Simulation summary

With mTASK, we obtain for AgCd₂AlS₄ [Aem2] a mean electron mass of 0.27 electron masses. Calculations on CsNa₂VO₄ [I4̄2m] with GGA-PBEsol yield a mean electron mass of 1.74 electron masses. Calculations on C₁₄H₁₂N₂S₄ [P1̄] with r²SCAN+D4 (remark: doubtful) yield a mean electron mass of 2.12 electron masses. With GGA-PBEsol, we obtain for Ga₃AlN₄ [P3m1] a mean electron mass of 0.21 electron masses.